hexagonal Zr₂NiP₂ (P6₃/mmc), (0001) surface plane, outermost layer Zr, subsurface P by r2SCAN → electron work function 4.03 eV